PBEsol+DMFT gives CrCo2 in Immm a largest long-lived d-shell local moment in the paramagnetic state of 0.321 μB, a highest instantaneous on-site magnetic moment of the d electrons of 2.029 μB and a mass enhancement m*/m of 1.575. PBEsol+DMFT gives TiNbC in R-3m a largest long-lived d-shell local moment in the paramagnetic state of 0.108 μB, a highest instantaneous on-site magnetic moment of the d electrons of 1.699 μB and a mass enhancement m*/m of 1.114. PBEsol+DMFT predicts that CoCu in Amm2 has a largest long-lived d-shell local moment in the paramagnetic state of 1.112 μB, a highest instantaneous on-site magnetic moment of the d electrons of 1.659 μB and a mass enhancement m*/m of 2.831. PBEsol+DMFT gives NbAgCo3Ni in R3m (+1.5% biaxial strain in the (0001) plane, other dimensions held) a largest long-lived d-shell local moment in the paramagnetic state of 0.554 μB, a highest instantaneous on-site magnetic moment of the d electrons of 1.780 μB and a mass enhancement m*/m of 1.899. PBEsol+DMFT gives C40 chromium disilicide a largest long-lived d-shell local moment in the paramagnetic state of 0.078 μB and a highest instantaneous on-site magnetic moment of the d electrons of 1.808 μB. PBEsol+DMFT gives Co2Pt2IrAl in P4mm a largest long-lived d-shell local moment in the paramagnetic state of 1.626 μB, a highest instantaneous on-site magnetic moment of the d electrons of 1.925 μB and a mass enhancement m*/m of 3.227. PBEsol+DMFT predicts that LaZr2Ni in P4/mmm has a largest long-lived d-shell local moment in the paramagnetic state of 0.129 μB, a highest instantaneous on-site magnetic moment of the d electrons of 1.051 μB and a mass enhancement m*/m of 1.098. PBEsol+DMFT predicts that half-Heusler TaRuSb has a largest long-lived d-shell local moment in the paramagnetic state of 0.000 μB and a highest instantaneous on-site magnetic moment of the d electrons of 1.439 μB. PBEsol+DMFT predicts that ScZrRu2 in Fm-3m has a largest long-lived d-shell local moment in the paramagnetic state of 0.055 μB, a highest instantaneous on-site magnetic moment of the d electrons of 1.441 μB and a mass enhancement m*/m of 1.059. PBEsol+DMFT gives NiCuP2 in P-3m1 a largest long-lived d-shell local moment in the paramagnetic state of 0.029 μB, a highest instantaneous on-site magnetic moment of the d electrons of 1.010 μB and a mass enhancement m*/m of 1.056. PBEsol+DMFT gives HfZrTi2Ge2Si6 in C2 a largest long-lived d-shell local moment in the paramagnetic state of 0.103 μB, a highest instantaneous on-site magnetic moment of the d electrons of 1.623 μB and a mass enhancement m*/m of 1.060. PBEsol+DMFT predicts that TaNb2MoP4 in P3m1 has a largest long-lived d-shell local moment in the paramagnetic state of 0.083 μB, a highest instantaneous on-site magnetic moment of the d electrons of 1.738 μB and a mass enhancement m*/m of 1.074.